Computed values

MACE-MPA-0 (machine-learned potential) predicts that AlZnNSe [R3m, No. 160] has a volume of 15.7 Å³/atom.

PBEsol predicts that MnCu3Zn4 [P4/mmm] (+1.5% biaxial strain in the (100) plane) has a lattice constant c of 13.86 Å, a density of 8.344 g/cm³, a mean distance to the nearest neighbour of 2.573 Å, a shortest distance from Zn to its first shell of neighbours of 2.567 Å, a longest distance from Zn to its first shell of neighbours of 2.739 Å and a strain normal to the (100) plane of -1.476 %.

PET-OMat-S (machine-learned potential) gives TaNiGa2 [P4/mmm] an elastic constant C44 of 85.83 GPa, a Poisson's ratio (Hill average) of 0.305, a longitudinal speed of sound in a polycrystal of 4.743 km/s, a transverse speed of sound in a polycrystal of 2.512 km/s and an elastic Debye temperature of 342.3 K.

PET-OMat-S (machine-learned potential) predicts that Ni9Mn2Hf [P4/mmm, No. 123] (uniaxial strain ε = +0.75% along [100]) has an energy relative to the unstrained cell of 0.297 meV/atom and a uniaxial stress, positive in tension of 1.108 GPa.

HSE06 gives SnMoSe3Te [Pm] (remark: doubtful: it includes the strain energy of another functional's geometry) a formation energy of -0.17 eV/atom.

PET-OMAD-S (machine-learned potential) predicts that Cd4MgSe5 [I-4, No. 82] has a bulk modulus of 49 GPa.

LDA gives C11H13ClN2O [P-1, No. 2] (uniaxial strain ∥ [100]: +1.5%, transverse dimensions constant) a calculated smallest direct gap of 3.258 eV.

rSCAN gives Ni3CaSiGe3O12 [R-3, No. 148] a net magnetic moment of 0.30 μB/atom.

HSE06 gives SnCdPb6Se8 [P2/m, No. 10] (keeping the Pb6CdSnS8 lattice) a calculated band gap of 0.00 eV.

PBEsol+DMFT predicts that Co3RhN [Pm-3m, No. 221] has a largest lasting moment of a d shell in the paramagnet of 0.749 μB, a largest instantaneous moment of a d shell of 1.620 μB and a mass enhancement of the quasiparticles of 2.104.

TPSS gives NiTiB [P-3m1, No. 164] (keeping the TiAuB lattice) a density of states within about 0.2 eV of the Fermi level of 0.699 states/eV per atom.

PBEsol predicts that Zr3Ru3GeSi2 [P-62m] has a volume of 15.8 Å³/atom.

LDA gives WSrBa2O6 [C2/m, No. 12] ((010)-plane biaxial strain: +1.5%) a volume of 15.5 Å³/atom.

SOGGA predicts that Cu2Ag2Pt3 [C2/m, No. 12] has a density of states within about 0.2 eV of the Fermi level of 0.608 states/eV per atom.

HSE06 gives MnTl2SiS4 [I-42m, No. 121] (keeping the Tl2MnSiSe4 lattice) (remark: doubtful) a hole mass (harmonic mean over directions) of 1.210 m_e.

r2SCAN gives Sn3Ti3Sc2Zr [Amm2, No. 38] an elastic Debye temperature of 330.0 K.

r2SCAN predicts that RuCo5Cu2 [P-6m2] (+3.38% shear strain between [11-20] and [0001]) has a net magnetic moment of 1.18 μB/atom.

HSE06 predicts that SnGeO3 [R-3] (+2% uniaxial strain along [11-20], other dimensions held) has a calculated smallest direct gap of 3.863 eV.

PET-OMat-S (machine-learned potential) gives Zn2Pd3Nb [P4/mmm, No. 123] a volume of 15.1 Å³/atom.

LDA predicts that AlAg6Zr [P4/mmm, No. 123] has a density of states within about 0.2 eV of the Fermi level of 0.428 states/eV per atom.

r2SCAN predicts that Al4CoRu3 [I4/mmm, No. 139] ((110)-plane biaxial strain: +1.5%) has a lattice constant a of 4.171 Å, a lattice constant c of 12.01 Å, a density of 7.475 g/cm³, a mean distance to the nearest neighbour of 2.560 Å, a shortest distance from Al to its first shell of neighbours of 2.552 Å and a longest distance from Al to its first shell of neighbours of 3.062 Å.

SevenNet-l3i5 (machine-learned potential) gives Y4CSn2 [I4/mmm, No. 139] (remark: without LO-TO splitting) a highest zone-center phonon frequency of 421 cm-1.

MS-B86bl predicts that Sc4Bi3Se [Pm-3m] (Immm order with 50% unlike pairs) (remark: doubtful: it includes the strain energy of another functional's geometry) has an energy relative to the Cmmm order of 12.58 meV/atom.

rev-vdW-DF2 predicts that CdZnMg2O4 [P1, No. 1] (P1 ordered phase) (remark: doubtful: it includes the strain energy of another functional's geometry) has an energy relative to the C2/m order of 1.964 meV/atom.

MACE-MPA-0 (machine-learned potential) predicts that PdSrSb2O6 [R3, No. 146] has a lowest optical phonon at the zone centre (negative if imaginary) of 79.67 cm⁻¹.

SCAN gives V2MgO4 [I4_1/amd, No. 141] (under 2.5 GPa pressure) a calculated band gap of 0.00 eV.

r²SCAN+D3(BJ) gives Pt2S3Te [P3m1, No. 156] an elastic constant C33 of 25.52 GPa, an elastic constant C44 of 25.25 GPa and a Poisson's ratio (Hill average) of 0.223.

HISS predicts that Ni2NbMg [Fm-3m, No. 225] has a calculated band gap of 0.00 eV.

r²SCAN-L predicts that Ta6FeBi2 [P-62m] has a volume of 18.9 Å³/atom.

PBEsol predicts that YInAl2N4 [C2/m] has a static dielectric constant of 31.0.

AM05 predicts that orthorhombic Cu2GeSe3 [Imm2] has a formation energy of -0.13 eV/atom. Experiment gives it a formation enthalpy of -173.9 kJ/mol (298 K, EMF).

MGGAC gives CuAgSrBaO4 [Pmmm, No. 47] (+3.6% shear deformation between [100] and [001]) a density of states within about 0.2 eV of the Fermi level of 0.153 states/eV per atom.